formula  space group  system  functional  remark  result
H at an interstitial site near the interface between (0001)-oriented 4H-SiC and its Al2O3 overlayer  -  3.7 Å into the amorphous Al2O3 from interface 1, the Si face, (0001), of 4H-SiC against Al2O3, bonded to 1 O at charge +1, bonded to 2 Al at charge -1, Fermi level at the VBM of 4H-SiC, against H2 molecules  r2SCAN  one site in one model; its depth differs with its charge; not checked against measurements  E_form(q = +1) -1.19 eV; E_form(q = -1) 2.33 eV
amorphous In-Ga-Zn oxide (In:Ga:Zn = 1:3:6)  -  Zn atom (bonded to 4 O; 3.72 Å from the defect) at an O vacancy holding one H (charge -1; as H on metal; the missing O was bonded to 1 Ga and 3 Zn; nearest metals Ga at 1.7 Å, Zn at 2.0 Å, Zn at 2.7 Å, Zn at 3.1 Å and Zn at 3.2 Å)  LAK on r2SCAN geometries  such values missed their lab check; a learned potential made the glass; it may ionize in a larger cell; metals trap two of the electrons, and in HSE06 such forms are almost never as stable as charge +1; the sign means little, as η is near 1  ⁶⁷Zn quadrupole coupling C_Q (eQV_zz/h) 32.9 MHz
Ge(111) surface with each topmost Ge atom bonded to one H atom  -  etch step (*Ge)3GeH + H2O(g) + H2O(g) → (*Ge)3Ge(OH) + H2(g) + H2O(g) (H2O replacing H, with a second H2O as the proton's relay), 1.25 nm² supercell  HSE06-D3(BJ)//r2SCAN+rVV10  not checked against measurements  ΔE_ads of the co-adsorbed reactant pair (negative if favorable) -0.48 eV; energy of reaction for infinitely separated reactants and products 0.11 eV; reaction energy from separated reactants to adsorbed products -0.30 eV; energy to remove the two co-adsorbed product molecules to the gas phase 0.41 eV
low-density a-InGaZnO4 (ρ = 5.53 g/cm³)  -  Zn atom (bonded to 4 O; 3.15 Å from the defect) at an O vacancy holding one H (charge -1; as H on metal; the missing O was bonded to 2 In and 1 Zn; nearest metals In at 2.0 Å, In at 2.1 Å, Zn at 2.7 Å, Zn at 3.5 Å and In at 3.6 Å)  r2SCAN  such values missed their lab check; a learned potential made the glass; it may ionize in a larger cell; metals trap two of the electrons, and in HSE06 such forms are almost never as stable as charge +1  ⁶⁷Zn quadrupole coupling C_Q (eQV_zz/h) -21.2 MHz; η (EFG) 0.35
α-quartz SiO2  P3221  Mg on Si's site next to interstitial H, net spin 0 μB at charge +1 and 1 μB at charge 0, in a metastable form at charge +1  r2SCAN  it has rearranged away from the named sites; one vibration describes it poorly; such values missed their lab check  effective phonon energy at charge +1, +1/0 configuration coordinate 43 meV; Huang–Rhys factor on the q = 0 potential energy surface, starting from the q = +1 structure 170; effective phonon energy at charge 0, +1/0 configuration coordinate 28 meV; 0 K emission peak width (FWHM) for capture of a CBM electron by the +1 charge state 0.90 eV
beta-silicon nitride  -  interstitial silicon (Si_i), total spin moment of 1 μB in the -3 charge state and 0 μB in the -4 charge state, with a metastable structure in the -4 charge state  r2SCAN  an unsure charge correction; such values missed their lab check  PL band width W(0 K) for hole capture by the -4 state 0.54 eV
gaseous TaF5(PMe3)  -  name: pentafluoro(trimethylphosphine)tantalum  r2SCAN-D4//ωB97X-D3(BJ)  not checked against measurements  first vertical ionization energy 9.85 eV; adiabatic IP (cation fragments into a weakly bound complex) 8.48 eV; AEA 0.46 eV; first VDE of the corresponding monoanion 1.18 eV
ScNi  Pm-3m  -  r2SCAN with spin–orbit coupling  not checked against measurements  product of bulk resistivity and electron mean free path, ρ₀λ, for constant mean free path 7.19 ×10⁻¹⁶ Ω m²
3C-silicon carbide  F-43m  interstitial tantalum atom (Ta_i)  HSE06  a lower state may be missing; spin-orbit coupling matters here, and is left out; less sure for a partly filled d or f shell; an unsure finite-size correction; a charge may not be stable; this method missed its lab check  (5+/4+) transition level above the valence band 0.36 eV; (5+/4+) transition level below the conduction band 1.87 eV
clean (100)-oriented TiN surface  -  inhibitor layer of hexanethiol (bound by HexSH → C6H13S* + ½ H2), 1.78 nm² surface unit cell  optB88-vdW//r2SCAN+rVV10  r2SCAN+rVV10 missed its lab check on layers' densities and losses; its electronic state is in doubt  reaction energy per molecule for raising the grafting density from 5.6 to 6.2 nm⁻² 0.19 eV
amorphous oxide of In and Zn in the atomic ratio 1:3  -  Zn atom (bonded to 4 O; 2.95 Å from the defect) at an O vacancy (charge +2; the missing O was bonded to 3 In and 1 Zn; nearest metals In at 2.0 Å, In at 2.2 Å, In at 2.6 Å, Zn at 2.8 Å and Zn at 2.9 Å)  r2SCAN  such values missed their lab check; a learned potential made the glass; includes a lasting rearrangement of the glass  ⁶⁷Zn quadrupole coupling C_Q (eQV_zz/h) 21.1 MHz; η (EFG) 0.66
ZnSe  F-43m  antiphase boundary on (110), after sliding sideways from the ideal structure, repeated every 30 Å  TASK on r2SCAN geometries  not checked against measurements  computed band gap reduction 1.686 eV; ΔE_VBM (E_VBM minus that of the perfect crystal) 0.828 eV; CBM shift relative to the perfect crystal -0.858 eV
CH2CCH2 on the Mo/Si-terminated (110) surface of tetragonal MoSi2  -  -  RPBE//rev-vdW-DF2  the same calculation in rev-vdW-DF2 missed its lab check  adsorption energy E_ads (negative = bound) -1.38 eV; E_f (vs. CH4(g), H2(g)) 3.47 eV
oxygen vacancy (V_O) in amorphous indium zinc oxide with In:Zn = 1:5  -  N = 150 atoms, sample 4, E_F − E_CBM = 0, with respect to ½O2  r2SCAN  a learned potential made the glass; not checked against measurements; corrected for the glass's own relaxation  ΔE_f of the most stable configuration among the sites, q = +2 1.53 eV
gaseous Hf(SH)3⁻  -  rearranged, anion of: tris(sulfanyl)hafnium  ωB97M-V//ωB97X-D3(BJ)  -  2S+1 (ground state) 1
clean α-Al2O3(0001)  -  surface Al atom (bonded to 3 O, and to F of the adsorbate; 0.3 Å above the adsorbate-free surface's top heavy atom) beside reacted CF3COOH (split into C2F3O2 (on Al) and H (on O)), θ = 0.73 nm⁻²  r2SCAN+rVV10  other products may be lower  minimum bond distance r_min(Al–O) 1.70 Å; maximum bond distance r_max(Al–O) 1.72 Å; d(Al–F_ads) 2.00 Å